Simulation summary

crystal	symmetry	system	method	remark	result
amorphous HfO₂ surface with an OH density of 6.7 nm⁻²	-	reaction O-H* + SiMe3(NMe2) → O-SiMe3* + HNMe2 (first ligand exchange), 1.19 nm² cell	r2SCAN+rVV10	one patch of a glass that a learned potential made; the saddle covers only part of the step	TS distance between the H and N atoms that become bonded 1.03 Å; TS distance between the Si and O atoms that become bonded 2.26 Å; transition-state interatomic distance of the O–H bond broken in the reaction 2.02 Å; transition-state interatomic distance of the Si–N bond broken in the reaction 1.95 Å; lower bound on ν‡ (imaginary mode, absolute value) 99 cm-1
Al vacancy on Al/Y-terminated D019 Al3Y(0001)	-	ideal cut	RPBE	not checked against measurements; this ideal face wouldn't be stable in equilibrium	effective formation energy with chemical potentials set by the stoichiometric bulk crystal at 300 °C 0.42 eV
the gas-phase dissociation MoOCl4 → MoOCl3 + Cl	-	-	ωB97M-V//ωB97X-D3(BJ)	not checked against measurements	D_0 1.83 eV
periclase (MgO)	-	H interstitial, charge -1	r²SCAN	such values missed their lab check, which had only other elements; the frozen core may make Mg's shifts 10 to 20% too large	initial-state contribution to the Mg 2p XPS binding-energy shift from the pristine crystal, averaged over 4 atoms 1.8 Å from the defect centre -0.36 eV; initial-state contribution to the Mg 2p XPS binding-energy shift from the pristine crystal, averaged over 4 atoms 3.5 Å from the defect centre -0.58 eV
non-crystalline In–Ga–Zn oxide with [In]:[Ga]:[Zn] = 1:3:6	-	O atom (neighbours Ga at 1.87 Å (which has 4 O), Zn at 1.96 Å (4 O), In at 2.17 Å (6 O), Zn at 2.24 Å (5 O)), defect-free, quenched sample 3, 1 eV broadening, energy scale calibrated to ZnO's measured peak	r2SCAN with a full core hole	such values missed their lab check; a learned potential made the glass	photon energy at which the O K-edge absorption cross section first reaches 0.25 Mb 532.12 eV; centroid energy of the O K-edge absorption spectrum between 528 and 548 eV 538.71 eV; 1st peak energy in O K-XANES (of 2 peaks) 534.7 eV; photon energy of O K-edge absorption peak 2 of 2 538.9 eV
removal of CH₂OH from gaseous CF₃CH₂OH to leave CF₃	-	parent molecule: 2,2,2-trifluoroethanol	CCSD(T)//ωB97X-D3(BJ)	not checked against measurements	D_0 4.11 eV
low-density non-crystalline InGaZnO₄ (mass density 5.53 g/cm³)	-	In atom (with a share of the trapped electrons; neighbours O at 2.13, 2.15, 2.19 and 2.35 Å; nearest metal In at 3.10 Å; 1.92 Å from the defect) at an O vacancy (charge 0; the missing O was bonded to 2 In and 2 Zn; nearest metals In at 1.6 Å, In at 1.9 Å, Zn at 2.4 Å, Zn at 3.1 Å and Ga at 3.6 Å)	r²SCAN	not checked against measurements; a learned potential made the glass; with the core hole its sign may differ	In 1s BE shift (initial state only) vs. mean In BE of the defect-free film 0.56 eV; initial-state In 1s core-level binding energy shift relative to the same atom in the defect-free structure 0.21 eV
AlF_ads → Al_ads + F_ads on the (0001) surface of ruthenium	-	-	harmonic transition-state theory on RPBE//rev-vdW-DF2	-	log₁₀ of the forward rate constant k_f (s⁻¹) at 200 °C -9.2; log₁₀ of the forward rate constant k_f (s⁻¹) at 300 °C -5.4; log₁₀ of the forward rate constant k_f (s⁻¹) at 400 °C -2.7; log10 of the backward rate constant in site⁻¹ s⁻¹ at 300 °C and unit coverages 11.7; log10 of the reactive sticking coefficient at 300 °C -0.1
intermetallic CaNi₄Sn₂	I4/mcm	r2SCAN structure	HSE06 + Boltzmann transport with a constant mean free path	the same calculation in r2SCAN missed its lab check; so anisotropic that a polycrystal's value can lie far from the mean	apparent Hall density at T = 295 K based on the magnitude of the average R_H 2.41 ×10²² cm⁻³; 295 K Hall mobility per nm of MFP 1.65 cm²/Vs
non-crystalline In–Ga–Zn oxide with [In]:[Ga]:[Zn] = 5:1:6	-	O atom (bonded to 2 In and 2 Zn; 2.43 Å from the defect) at an O vacancy (charge +2; the missing O was bonded to 2 In and 2 Zn; nearest metals In at 2.2 Å, Zn at 2.2 Å, Zn at 2.2 Å, In at 2.3 Å and Zn at 3.6 Å)	r²SCAN	such values missed their lab check; a learned potential made the glass; includes a lasting rearrangement of the glass; the sign means little, as η is near 1	¹⁷O quadrupole coupling C_Q (eQV_zz/h) -2.40 MHz; quadrupole asymmetry parameter η 0.99
symmetric Σ59 [11-2] (7-13) tilt grain boundary of fcc-Cu	-	-	GGA-PBEsol	the same calculation in r2SCAN missed its lab check	grain-boundary energy, γ_GB 1.070 J/m^2
amorphous In-Zn mixed oxide with a molar In-to-Zn ratio of 5:1	-	Zn atom (bonded to 4 O; 3.80 Å from the defect) at interstitial H (charge +1; as a hydroxyl; nearest metals In at 2.4 Å, Zn at 2.5 Å, In at 2.6 Å, Zn at 2.9 Å and In at 3.2 Å)	r²SCAN	not checked against measurements; a learned potential made the glass; without the cell's charged background, about 0.2 eV higher per unit of positive charge; with the core hole its sign may differ	Zn 1s BE shift (initial state only) vs. mean Zn BE of the defect-free film 0.20 eV; initial-state Zn 1s core-level binding energy shift relative to the same atom in the defect-free structure 0.02 eV
gaseous Fe(C6H6)⁺	-	cation of: (benzene)iron	ωB97M-V//ωB97X-D3(BJ)	a structure keeps a stray imaginary mode	ground state multiplicity M 4
α-cristobalite SiO2(101) with 4.9 Si-H per nm²	-	etch step (*O)3SiH + HCl(g) → (*O)2SiHCl + *OH (HCl breaking the Si-O back bond), 1.63 nm² cell	r2SCAN+rVV10	-	zero-point energy correction to the barrier relative to the adsorbed reactant 0.06 eV; ZPE(TS) − ZPE(separated reactants) 0.10 eV; zero-point contribution to the adsorption energy of the reactant 0.04 eV; zero-point energy correction to the reaction energy relative to the separated reactants 0.13 eV
the gas-phase dissociative ionization e⁻ + HfCpCl2 → HfCl2⁺ + Cp + 2 e⁻	-	-	ωB97M-V//ωB97X-D3(BJ)	not checked against measurements	0 K thermochemical threshold energy 12.21 eV
Ru–Cd pair (neutral atoms, isolated)	-	lowest electronic state found	scalar-relativistic r2SCAN	-	splitting between the two lowest-energy electron configurations found (R = 0.35 Å) 0.38 eV; splitting between the two lowest-energy electron configurations found (R = 0.45 Å) 0.47 eV; splitting between the two lowest-energy electron configurations found (R = 0.5 Å) 0.18 eV; splitting between the two lowest-energy electron configurations found (R = 0.7 Å) 0.39 eV; splitting between the two lowest-energy electron configurations found (R = 0.8 Å) 0.02 eV; splitting between the two lowest-energy electron configurations found (R = 0.9 Å) 0.37 eV
the reaction Ti(C6H6)(NH3)* → Ti(C6H6)(NH2)* + H* on N/Ti-terminated TiN(100)	-	-	harmonic transition-state theory on RPBE//rev-vdW-DF2	-	log₁₀ of the forward rate constant k_f (s⁻¹) at 200 °C 8.9; log₁₀ of the forward rate constant k_f (s⁻¹) at 300 °C 9.6; log₁₀ of the forward rate constant k_f (s⁻¹) at 400 °C 10.0; log10 of the backward rate constant in site⁻¹ s⁻¹ at 300 °C and unit coverages 3.5
zinc-blende Ge₀.₅Si₀.₅	-	H interstitial, ordered model, charge -1, no free-carrier scattering, 1e20 defects/cm³	PBEsol (partly with r2SCAN force constants) + T-matrix and Boltzmann transport	the same calculation in r2SCAN missed its lab check on dopants that give free carriers; from a small supercell, whose images affect the defect strongly; the real, disordered material conducts heat much less well	relative reduction in κ_ph (300 K) 36 %; 1/κ_defective − 1/κ_pristine at 300 K 5.3 m K/kW
single Cu adatom on fcc Co(100)	-	-	RPBE	the same calculation in r2SCAN+rVV10 missed its lab check on metal adatoms	E_ads (vs. isolated atom, negative = bound) -2.673 eV
MoF on N-precovered Mo(110) (7.1 N/nm²)	-	1.12 nm² cell	r2SCAN+rVV10//rev-vdW-DF2	the same calculation in rev-vdW-DF2 missed its lab check on clean surfaces	formation energy (reference species: Mo(s), HF(g), H₂(g)) -0.81 eV; adsorption energy difference from the bare surface (positive if weaker) -0.40 eV
NiRhP (nickel rhodium phosphide)	P-62m	r2SCAN structure	r²SCAN	-	mean Fermi velocity v_F 3.39 ×10⁵ m/s
vacant O site near the boundary between non-crystalline SiO₂ and non-crystalline InGaZnO₄ (model 2)	-	1.8 Å into the amorphous SiO2 from interface 2, at a site bonded to 1 In + 1 Si	TASK	one site in one model; not converged with the cell's size; the same calculation in HSE06 missed its lab check	+2/0 CTL referenced to the VBM of amorphous InGaZnO₄ 1.84 eV
capacitor at V = 0 (film: wurtzite ZnO (0001), both electrodes: TaN (111) with Ta termination)	-	8 cation planes thick, rock-salt TaN strained to fit the film, single domain	RPBE on r2SCAN+rVV10 geometries	the same calculation in r2SCAN+rVV10 missed its lab check; an interface reacted; sensitive to the k-mesh; carriers spilled into the film in r2SCAN+rVV10, so barriers and fields reflect a pinned band edge, not the interface; includes any change in the interface's bonding	electron barrier with polarization pointing away from the electrode minus that with it pointing toward the electrode 0.01 eV
O-site F in amorphous In-Ga mixed oxide ([In]:[Ga] = 1:5)	-	at an O site originally bonded to Ga at 1.87 Å, Ga at 1.91 Å, Ga at 1.92 Å, Fermi level at the conduction band minimum, against ½F2 and ½O2	r²SCAN	a learned potential made the glass; not checked against measurements; one site in one model; includes a lasting rearrangement of the glass	E_f (q = +1) -0.74 eV
five-coordinate site of α-AlF₃(01-12)	-	reaction Al* + 3 F* + 3 SiBr4(g) → Al vacancy + AlBr3(g) + 3 SiFBr3(g) at a top Al atom (originally bonded to 5 F), 1.92 nm² cell	HSE06-D3(BJ)//r2SCAN+rVV10	r2SCAN+rVV10 missed its lab check on which materials etch	ΔE_rxn per atom removed (overall reaction) 4.41 eV
bare C54-TiSi2(001)	-	reaction Hf(NEtMe)4 → C12H31HfN4* + H* (by C-H scission, with further changes of bonds; Hf(NEtMe)4 = tetrakis(ethylmethylamido)hafnium), 1.57 nm² cell	optB88-vdW//r2SCAN+rVV10	r2SCAN+rVV10 missed its lab check on barriers; includes a rearrangement of the surface; other bonds change too; the slab has a lower form	barrier height measured from the adsorbed state 1.17 eV
amorphous Si₃N₄ with surface densities of 4.3 NH₂ and 4.3 NH per nm²	-	reaction [C11H19O2]* + MoO2Cl2 → Cl* + [C11H19O2]MoO2Cl at a full inhibitor layer of 2,2,6,6-tetramethyl-3,5-heptanedione (enol) (bound by Hthd + NH2* → C11H19O2* + NH3; 1.7 per nm²), 1.16 nm² cell, gas at 10 Pa	transition-state theory on r2SCAN+rVV10	not checked against measurements; from a constrained structure, not a true saddle; its edge-sharing tetrahedra may be unusually reactive; one patch of a glass that a learned potential made; the slab has a lower form; with estimated vibrations	log10(A / s⁻¹) for the reaction from the adsorbed state at 400 °C 12.4; log10(k/s⁻¹) from the adsorbed state at 400 °C -12.5
cubic Laves phase HfMo₂	-	-	RPBE	not checked against measurements	spin-summed Fermi surface area 25.0 Å⁻²; mean Fermi velocity v_F 6.05 ×10⁵ m/s; density of states at the Fermi level 0.518 states/(eV atom)
Al at the Cu(111)/C-terminated 3C-SiC(-1-1-1) coincidence interface	-	one solute atom per 0.72 nm², matched at 13:9 surface cells, rotated by 13.9°, SiC strained by -1.4% and -1.4%	GGA-PBEsol	the same calculation in r2SCAN missed its lab check; an idealized interface, with no sites tried inside the SiC	change in ideal work of separation per segregant atom, Rice-Wang thermodynamic model, segregant on the Cu fracture surface (negative if embrittling) 0.16 eV
H/Si(100)-(2×1) at 1 ML coverage (one H on each dimerized Si)	-	loss peak (mostly the Si-H stretch of SiH bonded to three Si) in the infrared difference spectrum (after less before, reacting groups only, field normal to the surface, 20 cm-1 line width) of the step Si-H* + HfCp(NMe2)3 → Si-Hf(C5H5)(NMe2)2* + HNMe2, 1.2 nm² cell	r2SCAN+rVV10	the product may have lower forms	ν̃_harm 2157 cm-1
the gas-phase dissociative electron attachment e⁻ + MoCl5(OMe2) → MoCl5⁻ + Me2O	-	-	ωB97M-V//ωB97X-D3(BJ)	not checked against measurements	0 K thermochemical threshold energy -3.73 eV
gaseous Hf(NMe2)3(OH)	-	name: tris(dimethylamido)(hydroxo)hafnium	binary-encounter-Bethe (BEB) theory on Hartree-Fock orbitals with an ωB97M-V threshold	not checked against measurements; Hartree-Fock's electronic state may differ from DFT's	electron-impact ionization rate constant (Maxwellian EEDF, T_e = 2 eV) 9.6e-16 m³/s; electron-impact ionization rate constant (Maxwellian EEDF, T_e = 3 eV) 6.4e-15 m³/s; electron-impact ionization rate constant (Maxwellian EEDF, T_e = 5 eV) 3.8e-14 m³/s; electron-impact ionization rate constant (Maxwellian EEDF, T_e = 10 eV) 1.9e-13 m³/s